At the r2SCAN level, N on Si's site at the Si core of the basal 90° Shockley partial in SiC (P63mc) (4H polytype, Burgers vector 1/3⟨1-100⟩, line along ⟨11-20⟩, glide plane (0001), core structure: glide set, with the single-period reconstruction, one defect per 12.3 Å of line) (remark: this method missed its lab check in Si; the clean core has a lower form, which was corrected for) shows a segregation energy to the dislocation with EF at VBM + 0.51 eV, sign chosen so that positive means attraction of 2.92 eV and a segregation energy to the dislocation with EF at VBM + 2.07 eV, sign chosen so that positive means attraction of 3.78 eV.